DFT results

Task: estimate the r2SCAN+rVV10 result for one N2 molecule on free-standing monolayer 1H-MoS2 with two S vacancies, one in each face at the closest possible separation (remark: the gas bonds to the opening on its way, and may stay there; the molecule can also react with the sheet).
Answer: zero-point correction to the energy relative to the free gas (at the transition state for passing through) 0.043 eV